First-principles data

W at the Σ11 (113)[1$\bar{1}$0] symmetric tilt grain boundary in fcc Ir, solute coverage 1.17 atoms/nm²
functional: PBEsol
remark: the same calculation in r2SCAN missed its lab check
most negative segregation energy among the sites, from the most stable site in bulk Ir (negative = attractive): -0.06 eV

2-atom In cluster on α-SiO$_2$(101) (cristobalite) with a surface F density of 4.9 nm⁻², most favorable adsorption geometry found, cluster unreacted with the surface
functional: r²SCAN+rVV10
remark: this method missed its lab check
binding energy per atom relative to isolated adatoms (positive = bound): 0.60 eV
reaction energy for cluster(N) → cluster(N−1) + isolated adatom, all adsorbed: 1.19 eV
average energy per atom needed to remove all atoms of the cluster from the surface to vacuum as free atoms: 0.89 eV

Si(100)-(2×1):H with one H per dimer atom, tetrakis(ethylmethylamido)hafnium adsorbed, supercell area 1.18 nm², p$_{gas}$ = 10 Pa
functional: transition-state theory on rev-vdW-DF2//r²SCAN+rVV10
remark: not checked against measurements
log₁₀ of the equilibrium fractional surface coverage of the undissociated molecule at 250 °C, reactions excluded: -9.2

amorphous InGaZnO4, Ga atom (neighbours O at 1.84, 1.85, 1.86 and 1.88 Å; nearest metal Zn at 3.12 Å; 4.6 Å from the defect) at an O vacancy (charge +1; the missing O was bonded to 1 In and 3 Zn; nearest metals Zn at 1.9 Å, Zn at 2.0 Å, In at 2.2 Å, Zn at 2.4 Å and Ga at 3.4 Å)
functional: LAK on r²SCAN geometries
remark: not checked against measurements; a learned potential made the glass; it may ionize in a larger cell; the isotropic part lacks core polarization; this form is never the stable one in HSE06
⁶⁹Ga isotropic hyperfine coupling constant: 126 MHz
⁶⁹Ga principal hyperfine coupling (smallest in magnitude): 123 MHz
principal value of A(⁶⁹Ga) with the second-largest magnitude: 124 MHz
gallium-69 principal hyperfine parameter A of largest magnitude: 131 MHz

hydrogen interstitial defect in amorphous In-Ga-Zn oxide of metal composition In:Ga:Zn = 3:1:1, 168-atom model no. 2, E$_F$ = E$_{CBM}$, chemical potential from ½H$_2$
functional: HSE06
remark: a learned potential made the glass; the activation energy is too high, to judge by measurements; the highest saddle's energy is only estimated
formation plus migration energy for long-range diffusion, from the lowest-energy site, charge state +1: 0.11 eV

Mo(F) Σ3 (112)/[1$\bar{1}$0] symmetric tilt grain boundary, bcc Mo host with F at the boundary, 1 solute atom per 0.73 nm²
functional: RPBE
remark: the same calculation in r2SCAN missed its lab check
energy change on moving the solute from a substitutional site in bulk Mo to the most stable segregation site: -0.67 eV

the reaction CH3OH* → CH3O* + H* on Al/Co-terminated CoAl(110)
functional: optB88-vdW//rev-vdW-DF2
remark: not checked against measurements
ΔE of reaction with adsorbates at infinite separation: -1.25 eV

gaseous NI2, name: nitrogen diiodide
functional: PBE0-D3(BJ)//ωB97X-D3(BJ)
remark: not checked against measurements; a ground state's spin is unsure
first adiabatic ionization energy: 8.84 eV

HfO$_2$ (Pca2$_1$), hydrogen interstitial defect, ground-state configuration along the migration path
functional: PBEsol
remark: not checked against measurements
relaxation volume at charge -1, Fermi level at the top of the valence band: 3.6 Å^3
relaxation volume (charge state -1, electron reservoir at the CBM): 1.7 Å^3

pyrite-type NiAs$_2$ (Pa$\bar{3}$), after r2SCAN structural relaxation
functional: PBEsol + Boltzmann transport with a constant mean free path
remark: the same calculation in r2SCAN missed its lab check
n$_H$(295 K) from the magnitude of the mean Hall coefficient: 0.717 ×10²² cm⁻³
ratio of Hall mobility to mean free path (in nm) at 295 K: 3.13 cm2/V·s

B1 MgO with 1 substitutional Ca on the Mg sublattice per 16-formula-unit supercell, at equilibrium lattice parameters
functional: LDA
remark: not checked against measurements
energy relative to 0.937 rock-salt MgO + 0.063 rock-salt CaO: 54.6 meV per formula unit

w-Al$_{0.75}$Sc$_{0.25}$N:Y with Y at 16.7% of cation sites, (0001) film, -3% epitaxial strain, one Al$_{28}$Sc$_{12}$Y$_8$N$_{48}$ SQS supercell
functional: r2SCAN
remark: not checked against measurements
static dielectric constant in the c-plane, strain-clamped: 10.19
ε$_∥$(0) for E ∥ c at fixed strain: 12.69